First-principles data

When rutile TiO2 with 1 Ti replaced by Al and 1 by Ta in a supercell of 8 formula units (monodomain (001) epilayer, +2% biaxial strain, most stable arrangement identified, sp. gr. Cm, ideal rutile crystal axes a ≤ b, constant-strain conditions at 0 K) is calculated with LDA (remark: the same calculation in r2SCAN+rVV10 missed its lab check; the cell is polar, so this may be a frozen ferroelectric's response; undoped rutile TiO2 comes out much too soft), the out-of-plane dielectric constant between fields of ±1 MV/cm is 98.8, the out-of-plane ΔP at 1 MV/cm (stiffer polarity) is 8.57 μC/cm2 and the energy-storage density W at 1 MV/cm normal to the film in the stiffer sense is 4.24 J/cm³.
We ran LDA on KTaO3 crystallized in a perovskite lattice ((001) film, -3% epitaxial strain, I4cm phase, pseudocubic a ≤ b, monodomain, at constant strain and T = 0 K) (remark: the same calculation in r2SCAN+rVV10 missed its lab check; functionals give different space groups; the cell is polar, so this may be a frozen ferroelectric's response; the soft mode is very sensitive to the pseudopotentials) and found that its out-of-plane dielectric constant between fields of ±1 MV/cm is 25.1, its out-of-plane ΔP at 1 MV/cm (stiffer polarity) is 2.04 μC/cm2 and its energy-storage density W at 1 MV/cm normal to the film in the stiffer sense is 0.98 J/cm³.
We ran r2SCAN+rVV10 with PBEsol's Born charges and ε∞ on a TiO2/SiO2 superlattice (rutile phase, (101) stacking) (layers alternately 2 and 2 cation planes thick, stress-free, space group P21/c, axes in the ideal rutile setting, mechanically clamped single-domain response at 0 K) (remark: this method missed its lab check; undoped rutile TiO2 comes out much too soft) and found that its mean out-of-plane relative permittivity over a field sweep of ±1 MV cm⁻¹ is 23.9, its out-of-plane polarisation induced by a field of 1 MV/cm is 2.03 μC/cm2 and its energy-storage density W at E = 1 MV/cm (E ⊥ layers) is 1.01 J/cm³.
We ran r2SCAN+rVV10 with PBEsol's Born charges and ε∞ on the anatase polymorph of TiO2 with 2 La and 1 Mo incorporated substitutionally at Ti sites for every 8 formula units (lowest-energy config. found, stress = 0, SG P1, ideal anatase axes, a ≤ b, single domain, const. strain, T = 0 K) (remark: this method missed its lab check; the anatase cell is probably only metastable; the anatase cell is partly reconstructed) and found that its a-axis large-signal dielectric constant κ for a ±1 MV/cm field swing is 40.8, its polarization change ΔP along a under 1 MV/cm applied in the dielectrically stiffer sense is 3.07 μC/cm2, its dielectric energy density under 1 MV/cm applied in the less polarizable sense along a is 1.47 J/cm³, its field-induced polarization along a at 1 MV/cm (softer sense) is 3.98 μC/cm2 and its capacitive energy density at an a-axis electric field of 1 MV/cm with the softer polarity is 2.03 J/cm³.
When Hf-alloyed RP Sr3Ti2O7 (1 Ti → Hf per 2 f.u.) (stress-free, space group C2, the ideal Ruddlesden-Popper cell's axes a ≤ b, single domain at 0 K and fixed strain) is calculated with PBEsol (remark: the same calculation in r2SCAN+rVV10 missed its lab check; the cell is polar, so this may be a frozen ferroelectric's response; its symmetry isn't settled), the b-axis large-signal dielectric constant κ for a ±1 MV/cm field swing is 118, the electric-field-induced polarisation in the b direction under 1 MV/cm is 10.36 μC/cm2 and the energy stored per unit volume in a 1 MV/cm field parallel to b is 3.83 J/cm³.
When perovskite SrTiO3 with 1 Zr for Ti in 4 formula units ((001) film at +1% biaxial strain, space group P1, pseudocubic axes a ≤ b, single domain at 0 K and fixed strain) is calculated with LDA (remark: the same calculation in r2SCAN+rVV10 missed its lab check; for one orientation of the dopants; seems to include a switch that may be irreversible; the cell is polar, so this may be a frozen ferroelectric's response; omits the quantum motion that keeps real SrTiO3 non-polar), the out-of-plane dielectric constant between fields of ±1 MV/cm is 163, the out-of-plane ΔP at 1 MV/cm (stiffer polarity) is 4.59 μC/cm2 and the energy-storage density W at 1 MV/cm normal to the film in the stiffer sense is 2.18 J/cm³.
When a TiO2/SnO2 superlattice (rutile phase, (100) stacking) (2 and 2 cation planes in turn, stress-free, space group Pc, the ideal rutile cell's axes, single domain at 0 K and fixed strain) is calculated with PBEsol (remark: the same calculation in r2SCAN+rVV10 missed its lab check; the cell is polar, so this may be a frozen ferroelectric's response; undoped rutile TiO2 comes out much too soft), the mean out-of-plane relative permittivity over a field sweep of ±1 MV cm⁻¹ is 21.8, the out-of-plane polarisation induced by a field of 1 MV/cm is 1.84 μC/cm2 and the energy-storage density W at E = 1 MV/cm (E ⊥ layers) is 0.92 J/cm³.
When SrTiO3 crystallized in a perovskite lattice ((001) film clamped to the lattice of SrNbO3, space group Ima2, pseudocubic axes a ≤ b, single domain at 0 K and fixed strain) is calculated with PBEsol (remark: the same calculation in r2SCAN+rVV10 missed its lab check; the cell is polar, so this may be a frozen ferroelectric's response; omits the quantum motion that keeps real SrTiO3 non-polar), the out-of-plane dielectric constant between fields of ±1 MV/cm is 68.1, the P(1 MV/cm) − P(0) along the film normal is 5.94 μC/cm2 and the stored energy density U (E = 1 MV/cm, out of plane) is 2.93 J/cm³.
When perovskite-type SrTiO3 co-doped on the Ti sublattice with 1 Mg and 2 Nb per 4 formula units (0 K clamped monodomain response, lowest-energy atomic arrangement found, zero-stress geometry in P1, axes a_pc ≤ b_pc ≤ c_pc) is calculated with PBEsol (remark: the same calculation in r2SCAN+rVV10 missed its lab check; functionals disagree on how polar it is; seems to include a switch that may be irreversible; the cell is polar, so this may be a frozen ferroelectric's response; omits the quantum motion that keeps real SrTiO3 non-polar), the a-axis large-signal dielectric constant κ for a ±1 MV/cm field swing is 143, the polarization change ΔP along a under 1 MV/cm applied in the dielectrically stiffer sense is 9.16 μC/cm2, the dielectric energy density under 1 MV/cm applied in the less polarizable sense along a is 3.27 J/cm³, the field-induced polarization along a at 1 MV/cm (softer sense) is 16.06 μC/cm2 and the capacitive energy density at an a-axis electric field of 1 MV/cm with the softer polarity is 3.62 J/cm³.
When a perovskite cell of 4 SrTiO3 units with 3 of its strontium atoms replaced by barium (lowest arrangement found, (001) film at +2% biaxial strain, space group Pmm2, pseudocubic axes a ≤ b, single domain at 0 K and fixed strain) is calculated with r2SCAN+rVV10 with PBEsol's Born charges and ε∞ (remark: this method missed its lab check; for one orientation of the dopants; the cell is polar, so this may be a frozen ferroelectric's response; omits the quantum motion that keeps real SrTiO3 non-polar), the out-of-plane dielectric constant between fields of ±1 MV/cm is 103, the P(1 MV/cm) − P(0) along the film normal is 9.06 μC/cm2 and the stored energy density U (E = 1 MV/cm, out of plane) is 4.21 J/cm³.
We ran LDA on rutile TiO2 (single-domain (111) film, -2% epitaxial strain, C2/m phase, parent rutile axes a ≤ b, T = 0 K, fixed strain) (remark: the same calculation in r2SCAN+rVV10 missed its lab check; functionals disagree on whether it's polar; undoped rutile TiO2 comes out much too soft) and found that its out-of-plane dielectric constant between fields of ±1 MV/cm is 240, its P(1 MV/cm) − P(0) along the film normal is 21.20 μC/cm2 and its stored energy density U (E = 1 MV/cm, out of plane) is 8.36 J/cm³.
We ran LDA on anatase TiO2 with 2 Al for Ti and 1 Mo for Ti in 8 formula units (lowest arrangement found, stress-free, space group Cm, the ideal anatase cell's axes a ≤ b, single domain at 0 K and fixed strain) (remark: the same calculation in r2SCAN+rVV10 missed its lab check) and found that its b-axis large-signal dielectric constant κ for a ±1 MV/cm field swing is 34.5, its P_ind along b (E = 1 MV/cm, stiffer sense) is 2.96 μC/cm2, its stored energy density at 1 MV/cm along the b axis for the stiffer field polarity is 1.47 J/cm³, its b-axis polarization induced by a 1 MV/cm field of the softer polarity is 2.97 μC/cm2 and its volumetric capacitive energy density at 1 MV cm⁻¹ along b, for the field sign giving the larger induced polarization is 1.48 J/cm³.
We ran LDA on a (100) superlattice of rutile TiO2 and GeO2 (3 and 1 cation planes in turn, stress-free, space group P2/m, the ideal rutile cell's axes, single domain at 0 K and fixed strain) (remark: the same calculation in r2SCAN+rVV10 missed its lab check; undoped rutile TiO2 comes out much too soft) and found that its mean out-of-plane relative permittivity over a field sweep of ±1 MV cm⁻¹ is 46.8, its out-of-plane polarisation induced by a field of 1 MV/cm is 4.05 μC/cm2 and its energy-storage density W at E = 1 MV/cm (E ⊥ layers) is 2.02 J/cm³.
When the anatase polymorph of TiO2 with 2 In and 1 Mo incorporated substitutionally at Ti sites for every 8 formula units (lowest-energy config. found, stress = 0, SG P1, ideal anatase axes, a ≤ b, single domain, const. strain, T = 0 K) is calculated with LDA (remark: the same calculation in r2SCAN+rVV10 missed its lab check; seems to include a switch that may be irreversible; the cell is polar, so this may be a frozen ferroelectric's response), the a-axis large-signal dielectric constant κ for a ±1 MV/cm field swing is 87.4, the polarization change ΔP along a under 1 MV/cm applied in the dielectrically stiffer sense is 4.35 μC/cm2, the dielectric energy density under 1 MV/cm applied in the less polarizable sense along a is 1.99 J/cm³, the field-induced polarization along a at 1 MV/cm (softer sense) is 10.95 μC/cm2 and the capacitive energy density at an a-axis electric field of 1 MV/cm with the softer polarity is 2.54 J/cm³.
We ran LDA on the Ruddlesden-Popper phase Ba3Zr2O7 ((001) film at -2% biaxial strain, space group Ccce, the ideal Ruddlesden-Popper cell's axes a ≤ b, single domain at 0 K and fixed strain) (remark: not checked against measurements) and found that its out-of-plane dielectric constant between fields of ±1 MV/cm is 24.7, its P(1 MV/cm) − P(0) along the film normal is 2.10 μC/cm2 and its stored energy density U (E = 1 MV/cm, out of plane) is 1.05 J/cm³.
We ran r2SCAN+rVV10 with PBEsol's Born charges and ε∞ on rutile TiO2 ((100) film strained 25% of the way to the lattice of WO2, space group Pnnm, the ideal rutile cell's axes, single domain at 0 K and fixed strain) (remark: this method missed its lab check; undoped rutile TiO2 comes out much too soft) and found that its out-of-plane dielectric constant between fields of ±1 MV/cm is 176, its P(1 MV/cm) − P(0) along the film normal is 15.53 μC/cm2 and its stored energy density U (E = 1 MV/cm, out of plane) is 7.29 J/cm³.